DFT results

Task: estimate the SevenNet-l3i5 (machine-learned potential) result for a neutral S-on-Se antisite in HfZrS2Se2 (space group P-3m1) (24-atom cell, from the pure elements) (remark: doubtful: it includes the strain energy of another functional's geometry).
Answer: formation energy -0.4 eV

Q: What does DFT-HSE06 give for the (010) surface of Mg2CdZnO4 (space group Cm) (5.1 Å film)?
A: The electron affinity is 3.4 eV.

Q: What does DFT-PBEsol give for the (11-20) surface of Ta2CS (space group R-3m) (8.1 Å film)?
A: The mean distance to the nearest neighbour is 2.234 Å, the distance between the film's outermost nuclei is 6.693 Å and the shortest distance between two atoms is 2.088 Å.

Task: estimate the DFT-PBE result for Li8SeS3 (space group Pm-3m).
Answer: formation energy -1.3 eV/atom

Q: What does DFT-PBEsol give for a neutral vacancy on the N sublattice (site 2 of 8) in monoclinic ordered Ge$_{1.5}$Si$_{1.5}$N$_{4}$ (space group Pm) (relative to the pure elements, supercell of 28 atoms) (remark: doubtful: it includes the strain energy of another functional's geometry)?
A: The formation energy is 3.9 eV.

Task: estimate the DFT-PBE result for substitutional C on the As site (site 2 of 3) in rhombohedral ordered AlAs$_{0.75}$Sb$_{0.25}$ (space group R3m) (1 out of 12) (remark: doubtful: the moment doesn't fit the electron count, so bands are partly filled on this k-mesh).
Answer: net spin moment of the cell 0.560 μB and largest spin moment on one atom 0.050 μB

Task: estimate the DFT-PBEsol result for the (001) surface of Ta2NbC3 (space group I4/mmm) (20.2 Å film).
Answer: density of states within about 0.2 eV of the Fermi level 0.304 states/eV per atom

Task: estimate the PET-MAD-S 1.6 (machine-learned potential) result for rhombohedral B$_{2}$GaAl$_{2}$P$_{5}$ (space group R3m).
Answer: formation energy -0.3 eV/atom